We ran r²SCAN+D3(BJ) on the neutral point defect Ti<sub>i</sub> in TiSn<sub>3</sub>S<sub>6</sub>Se<sub>2</sub> (P-3m1) (36-atom supercell, elemental reference states) (remark: doubtful: it includes the strain energy of another functional's geometry) and found that its ΔE<sub>f</sub> is -1.4 eV.
When the neutral point defect Mo<sub>W</sub> (site 2 of 3) in W<sub>7</sub>Mo<sub>5</sub> (Cmmm) (24-atom cell, Mo-rich growth conditions) is calculated with r²SCAN+SOC (remark: doubtful: it includes the strain energy of another functional's geometry), the ΔE<sub>f</sub> is 0.0 eV.
When the neutral point defect V<sub>Ga</sub> (site 5 of 5) in InGa<sub>5</sub>N<sub>5</sub>Sb (P3m1) (36-atom supercell, elemental reference states) is calculated with PET-OMAD-S (machine-learned potential), the ΔE<sub>f</sub> is 5.7 eV.
When a neutral He interstitial in AuAg2GeSe4 (I-4) (32-atom cell, from the pure elements) is calculated with DFT-PBEsol, the ΔE<sub>f</sub> is 0.6 eV.
When the neutral point defect V<sub>C</sub> (site 1 of 2) in TaNbC<sub>2</sub> (R3m) (28-atom supercell, elemental reference states) is calculated with r²SCAN-L (remark: doubtful: it includes the strain energy of another functional's geometry), the ΔE<sub>f</sub> is 2.0 eV.
When a neutral Mg vacancy in CaMgP (I4/mmm) (30-atom cell, from the pure elements) is calculated with rVV10 (remark: doubtful: it includes the strain energy of another functional's geometry), the ΔE<sub>f</sub> is 0.6 eV.
When the neutral point defect V<sub>Si</sub> (5-fold site) in La<sub>2</sub>Ir<sub>4</sub>GeSi<sub>3</sub> (P-4m2) (30-atom supercell, elemental reference states) is calculated with DFT (r2SCAN), the ΔE<sub>f</sub> is 3.7 eV.
When a neutral H interstitial in HfIrCu4 (F-43m) (24-atom cell, from the pure elements) is calculated with DFT (r2SCAN), the ΔE<sub>f</sub> is 0.0 eV.
We ran hybrid DFT (HSE06) on the neutral point defect V<sub>Pd</sub> (site 2 of 3) in Sr<sub>2</sub>CaPd<sub>4</sub>In<sub>3</sub> (P-4m2) (30-atom supercell, elemental reference states) (remark: doubtful: it includes the strain energy of another functional's geometry) and found that its ΔE<sub>f</sub> is 1.2 eV.
We ran DFT-PBEsol on the neutral point defect V<sub>Hf</sub> in Ca<sub>2</sub>HfTaN<sub>4</sub> (P2/m) (32-atom supercell, elemental reference states) and found that its ΔE<sub>f</sub> is 5.5 eV.
We ran PET-MAD-S 1.6 (machine-learned potential) on the neutral point defect V<sub>Cd</sub> (site 2 of 3) in Rb<sub>2</sub>Cd<sub>5</sub>As<sub>4</sub> (Cmcm) (44-atom supercell, elemental reference states) and found that its ΔE<sub>f</sub> is 1.1 eV.
When the neutral point defect Pd<sub>Si</sub> (next to 4 Ni, 4 Pd and 1 Pt) in PtPdNi<sub>2</sub>Si<sub>2</sub> (P4mm) (24-atom supercell, elemental reference states) is calculated with DFT (LDA) (remark: doubtful: it includes the strain energy of another functional's geometry), the ΔE<sub>f</sub> is 3.0 eV.